DFT results

Within r2SCAN+rVV10, Cu2MoSe4 (Aem2) is found to have a N(E) within ~0.4 eV of EF of 0.490 states/eV per atom and a total energy with respect to the I-42m-ordered phase of 228.5 meV/atom.